## Tl3MnPu2Se6 in C2/m
r2SCAN+rVV10 results
6s-projected local density of states at the Fermi level per eV per thallium atom: 0.010
6p-projected local density of states at the Fermi level per eV per thallium atom: 0.018
3d-projected local density of states at the Fermi level per eV per manganese atom: 0.048
6d-projected local density of states at the Fermi level per eV per plutonium atom: 0.052
5f-projected local density of states at the Fermi level per eV per plutonium atom: 1.26
4p-projected local density of states at the Fermi level per eV per selenium atom: 0.079

## Sc2I3Br in C2/m
r2SCAN+rVV10 results
hole mass along the b-axis: 0.85 m_e
hole eff. mass (a direction): 6.2 m_e
effective hole mass along the ab-plane normal: 22 m_e

## Y2CrVO8 in F222
r2SCAN+U results
electron effective mass: 2.80 m_e

## Ba3Al2SnSi in Imm2
r2SCAN results
N(E_F): 0.36 per eV per atom

## K4NpPu3O12 in C2/m
r2SCAN shifted to the HSE06 gap results
principal refractive index at 589 nm (4° from a): 2.68
refractive index at 589 nm approximately along c*: 3.11
refractive index n_b at 589 nm: 3.13

## Mg2GaVO6 in R3
r2SCAN with spin–orbit coupling results
r2SCAN E_g w/ SOC: 2.48 eV

## Rb6SeI2Cl2 in C2/m
r2SCAN+rVV10 results
average QTAIM charge of Rb: 0.82 e
average QTAIM charge of Se: -1.51 e
average QTAIM charge of I: -0.84 e
average QTAIM charge of Cl: -0.87 e

## MgCdSeS in P3m1
r2SCAN+rVV10 results
heat of formation: -1.13 eV per atom

## NiSnF6·6H2O in R-3
r2SCAN+U+rVV10 results
valence band effective density of states N_v at room temperature: 8.8e+20 per cm³
E(VB) − E(VB−1) in the spin channel of the valence-band maximum: 0.00 eV
energy distance to the opposite-spin VBM: 0.18 eV

## Cs2Pd2NpSe4 in C2/m
r2SCAN+rVV10 results
heat of formation: -1.16 eV per atom

## Sr2CmMoO6 in P21/c
r2SCAN+U results
maximum spin moment within an atomic sphere: 6.28 μB
mean spin-splitting energy over the uppermost 1 eV of the occupied bands: 0.030 eV
mean spin-splitting energy over the first 1 eV of the unoccupied bands: 0.010 eV
ΔE (lowest non-altermagnetic order minus lowest altermagnetic order): 3.6 meV per magnetic atom

## C14H12O4S8 in P-1
r2SCAN+rVV10 results
heat of formation: -0.06 eV per atom

## YSc2Se3 in Immm
r2SCAN results
elastic constant C11: 130 GPa
elastic constant C12: 33.0 GPa
elastic constant C13: 86.2 GPa
elastic constant C22: 202 GPa
elastic constant C23: 31.0 GPa
elastic constant C33: 139 GPa

## ScZrFe in C2/m
r2SCAN with spin–orbit coupling results
magnetocrystalline anisotropy constant: 0.25 MJ/m³
MCA energy: 0.094 meV per magnetic atom

## Sr3Mn2ScO9 in P-3m1
r2SCAN+U results
remark: metallic, and in good metals electrons carry most of the heat
Pugh's ratio B/G: 1.60
speed of longitudinal sound waves: 7.64 km s⁻¹
shear wave velocity: 4.46 km s⁻¹
average sound velocity: 4.95 km s⁻¹
Debye temperature θ_D: 647 K
minimal lattice thermal conductivity (k_min): 1.8 W/mK

## La2Y2Sn2O in I4/mmm
r2SCAN results
electronic density of states N(E_F) with SO coupling: 0.32 per eV per atom